Calculated properties

Formula & Space group & Case & Theory & Remark & Result \\
\hline
titanium orthosilicate & P2/c & $\mathrm{N_{O}}$ (next to 2 Si and 1 Ti), N doping level: 12.5% & DFT (PBE) & - & net spin moment of the cell 1 μB; largest spin moment on one atom 0.529 μB \\
HfSiC2 & Cm & Sc substituting for Hf (site 4 of 5), 10% Sc & PBE0 & - & net spin moment of the cell 1 μB; largest spin moment on one atom 0.121 μB \\
CuAu-ordered GaAlN2 & P-4m2 & neutral Ga vacancy, 32-atom cell & DFT (PBEsol) & - & net spin moment of the cell 3 μB; largest spin moment on one atom 0.225 μB \\
Au$_3$K$_3$Sb$_2$ & R$\bar{3}$m & $\mathrm{Cd_{Au}}$, 1/12 substitution & DFT (PBE) & doubtful & net spin moment of the cell 0.185 μB; largest spin moment on one atom 0.008 μB \\
zinc metastannate & R32 & $\mathrm{Ag_{Zn}}$, Ag doping level: 25% & PBE+D3(BJ) & - & net spin moment of the cell 1.031 μB; largest spin moment on one atom 0.393 μB \\
Ga6P3As2Sb & P3m1 & C substituting for As (site 1 of 2), 1 in 6 & DFT-LDA & doubtful & net spin moment of the cell 0.000 μB; largest spin moment on one atom 0.000 μB \\
Cd$_4$KP$_3$ & R$\bar{3}$m & $\mathrm{V_{P}}$ (q = 0) (4-fold site), -3% biaxial strain in the (0001) plane, 32-atom supercell & DFT (PBEsol) & doubtful & net spin moment of the cell 0.265 μB; largest spin moment on one atom 0.013 μB \\
zirconia & Pca2$_1$ & $\mathrm{F_{O}}$ (3-fold site), F doping level: 12.5% & DFT (PBE) & doubtful: the run may have ended in a false, metastable or unconverged electronic or spin state & net spin moment of the cell 0.000 μB; largest spin moment on one atom 0.000 μB \\
LiAsF6 & R-3 & Si substituting for As, 1 in 4 & DFT-LDA & - & net spin moment of the cell 1 μB; largest spin moment on one atom 0.121 μB \\
ceria & I4/mmm & $\mathrm{H_{O}}$, +1.6% (001) epitaxial strain, dopant fraction 1/16 & DFT (PBE) & - & net spin moment of the cell 1 μB; largest spin moment on one atom 0.191 μB \\
ordered Mg$_{0.5}$Zn$_{0.5}$O & P$\bar{6}$m2 & $\mathrm{N_{O}}$ (next to 3 Mg and 2 Zn), N doping level: 6.25% & DFT (PBE) & - & net spin moment of the cell 1 μB; largest spin moment on one atom 0.468 μB \\
wurtzite cadmium sulfide & - & $\mathrm{Mn_{Cd}}$, 1/18 substitution & DFT (PBE) & - & net spin moment of the cell 5 μB; largest spin moment on one atom 4.092 μB \\
matlockite-type BaFBr & P4/nmm & $\mathrm{Te_{Br}}$, Te doping level: 25% & DFT (PBEsol) & - & net spin moment of the cell 1 μB; largest spin moment on one atom 0.399 μB \\
BiNaSe$_2$ & R3m & $\mathrm{Se_{i}}$ (q = 0), periodic cell with 32 atoms & DFT (PBEsol) & - & net spin moment of the cell 2 μB; largest spin moment on one atom 0.449 μB \\
ordered AlP$_{0.75}$As$_{0.25}$ & P$\bar{4}$m2 & $\mathrm{V_{As}}$ (q = 0), +1.5% biaxial strain in the (001) plane, 32-atom supercell & DFT (PBE) & doubtful & net spin moment of the cell 0.998 μB \\
Ba2SrTi3O9 & P4mm & neutral Ti vacancy (site 2 of 3), 30-atom cell & DFT (PBE) & doubtful: the moment doesn't fit the electron count, so bands are partly filled on this k-mesh & net spin moment of the cell 0.648 μB; largest spin moment on one atom 0.110 μB \\
WMoS4 & P-6m2 & Sb substituting for Mo, under +2.25% of biaxial strain in the (0001) plane, 25% Sb & DFT-LDA & doubtful & net spin moment of the cell 0.001 μB; largest spin moment on one atom 0.000 μB \\
cristobalite-type BPO4 & I-4 & Cd substituting for B, 1 in 5 & optB88-vdW & - & net spin moment of the cell 1 μB; largest spin moment on one atom 0.094 μB \\
AlInScN$_3$ & P3m1 & $\mathrm{V_{N}}$ (q = 0) (next to 3 Al and 3 Sc), periodic cell with 24 atoms & DFT (PBEsol) & doubtful & net spin moment of the cell 0.291 μB; largest spin moment on one atom 0.047 μB \\
LuLa$_3$O$_6$ & Cm & $\mathrm{V_{La}}$ (q = 0) (site 3 of 3), periodic cell with 30 atoms & DFT-LDA & - & net spin moment of the cell 3 μB; largest spin moment on one atom 0.356 μB \\
In$_3$ScO$_6$ & R3 & $\mathrm{V_{In}}$ (q = 0) (site 1 of 3), periodic cell with 30 atoms & DFT-LDA & - & net spin moment of the cell 3 μB; largest spin moment on one atom 0.524 μB \\
SnGe$_3$Si$_2$N$_8$ & Pm & $\mathrm{Al_{Ge}}$ (site 2 of 3), 1/6 substitution & DFT (PBEsol) & doubtful: the moment doesn't fit the electron count, so bands are partly filled on this k-mesh & net spin moment of the cell 0.601 μB; largest spin moment on one atom 0.106 μB \\
ordered Sn$_{0.25}$Si$_{0.75}$O$_2$ & C2/m & $\mathrm{V_{Si}}$ (q = 0) (site 2 of 2), periodic cell with 48 atoms & DFT (PBEsol) & doubtful: the moment doesn't fit the electron count, so bands are partly filled on this k-mesh & net spin moment of the cell 3.611 μB; largest spin moment on one atom 0.314 μB \\
Ga$_3$AlPAs$_2$Sb & P1 & $\mathrm{P_{i}}$ (q = 0), periodic cell with 32 atoms & PBE+D3 & - & net spin moment of the cell 1 μB; largest spin moment on one atom 0.507 μB \\
ordered In$_{0.5}$Ga$_{0.5}$Se & P6$_3$mc & $\mathrm{Br_{Se}}$ (next to 3 Ga), doped with 6.25% bromine and biaxially strained by -1.5% in the (0001) plane & PBE+D3(BJ) & doubtful & net spin moment of the cell 0.118 μB; largest spin moment on one atom 0.009 μB \\
L-antimony(III) oxyfluoride & - & $\mathrm{V_{F}}$ (q = 0), periodic cell with 24 atoms & PBE+D3(BJ) & - & net spin moment of the cell 1 μB; largest spin moment on one atom 0.095 μB \\
Al$_6$PAs$_2$Sb$_3$ & P3m1 & $\mathrm{V_{Sb}}$ (q = 0) (site 2 of 3), periodic cell with 48 atoms & r2SCAN meta-GGA & doubtful & net spin moment of the cell 1.028 μB \\
In$_7$PAs$_6$ & R3 & $\mathrm{Pb_{In}}$ (site 1 of 3), 1/14 substitution & r2SCAN meta-GGA & doubtful & net spin moment of the cell 0.334 μB; largest spin moment on one atom 0.040 μB \\
silicon diphosphide & Pbam & $\mathrm{V_{Si}}$ (q = 0) (site 2 of 2), periodic cell with 48 atoms & PBE+D3(BJ) & doubtful: the moment doesn't fit the electron count, so bands are partly filled on this k-mesh & net spin moment of the cell 0.673 μB; largest spin moment on one atom 0.087 μB \\
double perovskite MoZnSr$_2$O$_6$ & I4/m & $\mathrm{V_{O}}$ (q = 0) (6-fold site), periodic cell with 30 atoms & r2SCAN+D3(BJ)-ATM & - & net spin moment of the cell 2 μB; largest spin moment on one atom 0.474 μB \\
SnHfO$_4$ & Cmmm & $\mathrm{V_{Sn}}$ (q = 0), biaxially strained by +1.6% in the (100) plane (tetragonal {110}), cell of 24 atoms & DFT (PBE) & - & net spin moment of the cell 4 μB; largest spin moment on one atom 0.630 μB \\
rhenium nitride tetrachloride & I4 & $\mathrm{V_{Re}}$ (q = 0), periodic cell with 24 atoms & DFT (PBEsol) & - & net spin moment of the cell 1 μB; largest spin moment on one atom 0.343 μB \\